* TiBeGa (space group No. 194): r²SCAN formation energy -0.42 eV/atom
* CsLaTi₂O₆ (space group No. 123): r²SCAN density 4.74 g/cm³, energy above competing phases 59 meV/atom, cohesive energy 6.35 eV/atom
* TlCa₂Mo₂ReO₁₂ (space group No. 13): r²SCAN calculated band gap 2.87 eV
* LiCo₂Ni₆Ga₉As₂ (space group No. 10), (010) surface: r²SCAN (remark: on the LiCo2As2 side of (010), O next to Co and Li, H to As) barrier to splitting gaseous H2O in r2SCAN 0.02 eV, barrier to splitting adsorbed H2O in r2SCAN 0.72 eV, transition-state energy for splitting H2O in r2SCAN 0.02 eV, energy of H2O's fragments side by side in r2SCAN -0.09 eV
* Ag₃₁SbO₁₆N₁₆S₈ (space group No. 1): r²SCANh formation energy -0.03 eV/atom
* InAlS₂ (space group No. 15): HSE06 calculated least direct gap 2.35 eV, density 3.29 g/cm³, energy above competing phases 49 meV/atom
* HfZr2N4 (space group I-42d): HSE06 bulk modulus in HSE06 215 GPa, shear modulus in HSE06 126 GPa, Young's modulus in HSE06 317 GPa
* KLaIn₂Pb₂ (space group No. 139): r²SCAN+rVV10 shear modulus 19 GPa, Young's modulus 50 GPa